Relaxed structures from a DFT study of interstitial Co in GaAs (F-43m)

They can include metastable forms, forms that only their symmetry keeps from distorting, and reference structures, such as a clean host or a free molecule. Many lattices were held, and may come from another functional. Learned potentials proposed many of the starting structures, and made any amorphous part.

A supercell with the defect (108 As, 1 Co and 108 Ga atoms, charge +1, net moment 2 μB), relaxed in HSE06:
217
Lattice="0 0 -17.0037 17.0042 0 0 0 -17.0043 0" pbc="T T T"
Ga 5.687 -11.355 -16.99
Ga 14.152 -2.815 -16.992
As 1.417 -15.587 -15.587
As 7.085 -15.587 -15.587
As 12.754 -15.587 -15.587
As 4.249 -12.755 -15.585
As 9.92 -12.752 -15.586
As 15.59 -12.754 -15.587
As 1.418 -9.917 -15.585
As 7.087 -9.917 -15.585
As 12.753 -9.917 -15.587
Co 1.417 -7.084 -15.586
As 4.248 -7.085 -15.586
As 9.92 -7.085 -15.587
As 15.589 -7.086 -15.585
As 1.415 -4.254 -15.588
As 7.086 -4.254 -15.589
As 12.752 -4.253 -15.586
As 4.248 -1.417 -15.589
As 9.919 -1.417 -15.587
As 15.59 -1.415 -15.586
Ga 2.834 -17.003 -14.17
Ga 8.505 -17.002 -14.17
Ga 14.169 -17.002 -14.167
Ga 0.001 -14.173 -14.169
Ga 5.67 -14.173 -14.167
Ga 11.334 -14.173 -14.169
Ga 14.153 -11.354 -14.18
Ga 2.848 -11.338 -14.156
Ga 8.505 -11.338 -14.166
Ga 5.668 -8.515 -14.156
Ga 11.334 -8.502 -14.169
Ga 8.505 -5.668 -14.17
Ga 14.169 -5.655 -14.157
Ga 5.687 -2.816 -14.183
Ga 11.334 -2.833 -14.168
Ga 16.992 -2.834 -14.157
Ga 16.939 -8.567 -14.105
Ga 2.9 -5.602 -14.107
As 4.252 -15.589 -12.753
As 9.919 -15.587 -12.753
As 15.587 -15.587 -12.753
As 1.42 -12.755 -12.755
As 7.088 -12.756 -12.753
As 9.921 -9.919 -12.752
As 1.419 -7.085 -12.756
As 7.087 -7.087 -12.755
As 12.752 -7.084 -12.755
As 9.918 -4.25 -12.753
As 1.416 -1.417 -12.756
As 7.09 -1.412 -12.751
As 12.751 -1.415 -12.754
As 12.748 -12.759 -12.75
As 15.548 -9.96 -12.711
As 4.261 -9.929 -12.743
As 4.292 -4.21 -12.713
As 15.578 -4.242 -12.744
Ga 2.838 -14.174 -11.334
Ga 8.505 -14.173 -11.334
Ga 14.17 -14.173 -11.334
Ga 0.014 -11.355 -11.316
Ga 5.679 -11.348 -11.325
Ga 11.334 -11.338 -11.334
Ga 2.847 -8.515 -11.335
Ga 8.505 -8.505 -11.334
Ga 14.153 -8.49 -11.317
Ga 5.687 -5.681 -11.317
Ga 11.334 -5.665 -11.335
Ga 16.992 -5.656 -11.337
Ga 2.822 -2.817 -11.318
Ga 8.505 -2.833 -11.335
Ga 14.16 -2.824 -11.326
Ga 5.67 0.001 -11.334
Ga 11.335 0.001 -11.334
Ga 17.002 0.001 -11.335
As 1.417 -15.588 -9.919
As 7.086 -15.588 -9.918
As 12.752 -15.588 -9.918
As 4.252 -12.756 -9.916
As 9.919 -12.754 -9.918
As 15.585 -12.759 -9.913
As 1.419 -9.917 -9.917
As 7.087 -9.919 -9.916
As 12.748 -9.922 -9.913
As 4.248 -7.086 -9.917
As 9.919 -7.085 -9.919
As 15.59 -7.084 -9.918
As 1.415 -4.254 -9.918
As 12.751 -4.251 -9.917
As 7.091 -4.249 -9.913
As 4.253 -1.412 -9.914
As 9.919 -1.416 -9.919
As 15.587 -1.415 -9.917
Ga 2.834 -17.002 -8.499
Ga 0.002 -14.174 -8.498
Ga 5.67 -14.173 -8.499
Ga 11.336 -14.171 -8.501
Ga 2.838 -11.338 -8.499
Ga 8.504 -11.338 -8.5
Ga 14.169 -11.338 -8.499
Ga 0 -8.503 -8.498
Ga 5.67 -8.505 -8.499
Ga 11.333 -8.502 -8.499
Ga 2.834 -5.668 -8.498
Ga 8.505 -5.669 -8.499
Ga 14.169 -5.666 -8.5
Ga 5.669 -2.834 -8.499
Ga 11.334 -2.833 -8.5
Ga 17.002 -2.833 -8.5
Ga 8.503 0 -8.501
Ga 14.169 0.001 -8.501
As 4.252 -15.588 -7.085
As 9.919 -15.587 -7.085
As 15.586 -15.587 -7.085
As 1.417 -12.753 -7.084
As 7.086 -12.754 -7.085
As 12.752 -12.754 -7.085
As 4.251 -9.919 -7.083
As 9.919 -9.92 -7.085
As 15.587 -9.919 -7.085
As 1.417 -7.085 -7.084
As 7.084 -7.085 -7.085
As 12.753 -7.085 -7.085
As 4.251 -4.251 -7.085
As 9.919 -4.25 -7.085
As 15.586 -4.251 -7.084
As 1.417 -1.418 -7.086
As 7.085 -1.416 -7.085
As 12.752 -1.416 -7.086
Ga 0.001 -17.001 -5.672
Ga 2.835 -14.174 -5.67
Ga 8.503 -14.171 -5.668
Ga 14.169 -14.172 -5.669
Ga 5.67 -11.338 -5.67
Ga 11.335 -11.338 -5.669
Ga 17.002 -11.338 -5.669
Ga 2.834 -8.502 -5.67
Ga 8.505 -8.502 -5.671
Ga 14.169 -8.505 -5.67
Ga -0.001 -5.668 -5.67
Ga 5.669 -5.666 -5.669
Ga 11.333 -5.669 -5.671
Ga 2.836 -2.833 -5.67
Ga 8.503 -2.833 -5.669
Ga 14.169 -2.833 -5.671
Ga 5.67 0.001 -5.669
Ga 11.336 0.001 -5.668
As 1.417 -15.587 -4.251
As 7.085 -15.587 -4.252
As 12.752 -15.586 -4.252
As 4.254 -12.758 -4.255
As 9.92 -12.753 -4.252
As 15.587 -12.755 -4.253
As 1.416 -9.916 -4.251
As 7.091 -9.922 -4.256
As 12.751 -9.919 -4.253
As 4.249 -7.084 -4.252
As 9.919 -7.085 -4.251
As 15.589 -7.087 -4.252
As 1.417 -4.254 -4.252
As 7.087 -4.251 -4.253
As 12.747 -4.248 -4.257
As 4.25 -1.415 -4.253
As 9.918 -1.416 -4.252
As 15.584 -1.411 -4.258
Ga 2.823 -11.354 -2.851
Ga 5.687 -8.491 -2.851
Ga 14.151 -5.68 -2.853
Ga 0.011 -2.815 -2.852
Ga 2.837 -17.002 -2.835
Ga 8.504 -17.002 -2.835
Ga 14.169 -17.001 -2.836
Ga 5.67 -14.173 -2.834
Ga 11.335 -14.171 -2.835
Ga 17.002 -14.172 -2.835
Ga 8.505 -11.337 -2.835
Ga 14.16 -11.346 -2.844
Ga 11.335 -8.505 -2.835
Ga 16.991 -8.515 -2.834
Ga 2.846 -5.656 -2.834
Ga 8.504 -5.666 -2.835
Ga 5.678 -2.824 -2.844
Ga 11.333 -2.832 -2.836
As 4.292 -9.96 -1.456
As 15.545 -4.21 -1.459
As 4.251 -15.586 -1.417
As 9.919 -15.587 -1.418
As 15.587 -15.588 -1.418
As 1.416 -12.754 -1.414
As 7.091 -12.758 -1.419
As 12.751 -12.755 -1.417
As 9.919 -9.919 -1.417
As 15.578 -9.928 -1.425
As 1.416 -7.085 -1.414
As 7.086 -7.084 -1.414
As 12.752 -7.087 -1.415
As 9.92 -4.251 -1.418
As 4.259 -4.243 -1.426
As 1.418 -1.415 -1.415
As 7.087 -1.415 -1.417
As 12.747 -1.41 -1.421
Ga 2.898 -8.567 -0.065
Ga 16.935 -5.603 -0.065
Ga 0 -17.001 0
Ga 11.333 -17.001 0.001
Ga 2.835 -14.173 0
Ga 8.506 -14.173 0.001
Ga 14.17 -14.172 -0.002
Ga 11.335 -11.337 -0.002
Ga 16.992 -11.336 -0.011
Ga 8.506 -8.503 0
Ga 14.17 -8.515 -0.012
Ga 5.667 -5.657 -0.012
Ga 11.334 -5.668 0
Ga 2.845 -2.834 -0.013
Ga 8.504 -2.833 -0.003
Ga 5.669 0.002 -0.002
